At the r²SCAN level, Ag2CoCuO4 in No. 10 (no spin) shows a formation energy of -0.72 eV per atom.